Simulation summary

monoclinic aluminium niobate by HSE06@PBE → theoretical band gap 5.53 eV